ferroelectric lithium tantalate (R3c, #161), -2.4% biaxial strain in the (11-20) plane / DFT (PBEsol) / computed direct band gap: 3.986 eV; vs expt.: unstrained LiTaO3 (R3c): smallest direct gap = 4.9 eV (298 K)
anatase titanium dioxide / DFT (PBEsol) / computed direct band gap: 2.480 eV; vs expt.: smallest direct gap = 3.5 eV (anatase)